First-principles data

[r2SCAN+rVV10 shifted to the HSE06 gap] C₁₆H₁₁BrN₂O₃ (space group P1̄): refractive index at 589 nm at 3° to the c axis = 1.60, refractive index nearly perpendicular to (100) at a wavelength of 589 nm = 2.07, index of refraction at 24° to the b-axis for a wavelength of 589 nm = 2.17
[r2SCAN+rVV10] Sn₃Se₄ (space group C2/m): Im ε_inter at ħω = 0.5 eV = 25, Im ε_inter at ħω = 0.75 eV = 17, Im ε_inter at ħω = 1 eV = 15, Im ε_inter at ħω = 1.25 eV = 8.8, Im ε_inter at ħω = 1.5 eV = 6.4, Im ε_inter at ħω = 2 eV = 6.6
[DFT (r2SCAN)] Ti₄N₃ (space group R3̄m): average volume of titanium atoms by Bader partitioning = 10.2 Å³, average volume of nitrogen atoms by Bader partitioning = 11.3 Å³
[DFT (r2SCAN)] Mn (space group P4₁32): average volume of manganese atoms by Bader partitioning = 14.3 Å³
[r2SCAN+rVV10] SnSbP (space group Cm): number of 5s electrons per tin atom in filled states = 1.6, DOS-weighted average of E − E_F over occupied Sn 5s states = -6.97 eV, number of 5p electrons per tin atom in filled states = 2.3, DOS-weighted average of E − E_F over occupied Sn 5p states = -3.68 eV, number of 5s electrons per antimony atom in filled states = 1.7, DOS-weighted average of E − E_F over occupied Sb 5s states = -9.33 eV
[DFT (r2SCAN)] Sr₂Pd₆SnAs (space group R3̄m): spectral width of the hyperbolic regime = 0.00 eV, avg. Im ε_inter for λ from 800 to 2500 nm = 26
[DFT (r2SCAN)] rock-salt GaN (space group Fm3̄m): compression modulus = 244 GPa [lab value: bulk modulus = 208 GPa (NaCl type, high-pressure phase, equation-of-state fit, high-pressure X-ray diffraction)]
[DFT (r2SCAN)] YPdSn2 (space group P4/nmm): unscreened Drude plasma frequency ħω_p = 5.28 eV, minimum principal-axis bare plasma energy ħω_p,min = 4.23 eV, energy of the lowest plasmon mode = 13.68 eV, localised surface plasmon Q factor (−ε_1/ε_2) for 633 nm light = 1.2, opaque-surface solar absorptance α_sol = 29 %, luminous transmittance of a 10 nm thick film = 37 %
[DFT (r2SCAN)] Nb₃AsN (space group Cmcm): number of 4d electrons per niobium atom in filled states = 4.0, DOS-weighted average of E − E_F over occupied Nb 4d states = -3.07 eV, number of 4s electrons per arsenic atom in filled states = 1.4, DOS-weighted average of E − E_F over occupied As 4s states = -12.80 eV, number of 4p electrons per arsenic atom in filled states = 3.5, DOS-weighted average of E − E_F over occupied As 4p states = -4.98 eV
[DFT (r2SCAN)] RhPt₆Ga (space group Fmmm): magnetic moment = 0.1 μ_B/atom
[DFT (r2SCAN)] Ca2IrZn3 (space group P63/mmc): unscreened Drude plasma frequency ħω_p = 4.22 eV, minimum principal-axis bare plasma energy ħω_p,min = 4.05 eV, energy of the lowest plasmon mode = 5.06 eV, localised surface plasmon Q factor (−ε_1/ε_2) for 633 nm light = 0.59, opaque-surface solar absorptance α_sol = 38 %, luminous transmittance of a 10 nm thick film = 34 %
[DFT (r2SCAN)] MgPdAu₄ (space group C2/m): C11 = 190 GPa, C12 = 123 GPa, C13 = 109 GPa, C22 = 181 GPa, C23 = 113 GPa, C33 = 206 GPa
[DFT (r2SCAN)] CaCu₂AlSi (space group Imm2): modulus of rigidity (G) = 44.3 GPa, Young modulus = 114 GPa, Poisson's ratio = 0.28, volumetric mass density = 4.36 g/cm³, bulk modulus = 87.1 GPa, universal elastic anisotropy (A_U) = 0.31
[DFT (r2SCAN)] Ca₂CmO₄ (space group Pbam): E_f = -3.1 eV/atom
[DFT (r2SCAN)] HfIr₂Zn (space group Fm3̄m): DOS at E_F = 0.075 per eV per atom
[DFT (r2SCAN)] Ni₇RhPt₂ (space group P1̄): average Bader charge of Ni = 0.19 e, average Bader charge of Rh = -0.13 e, average Bader charge of Pt = -0.60 e